First-principles data

formula; symmetry; functional; E_mix (ref. Li₂Te and Na₂Te, both Fm3̄m) [meV per atom]
NaLiTe; F4̄3m; PET-OMat-S (machine-learned potential); 49.03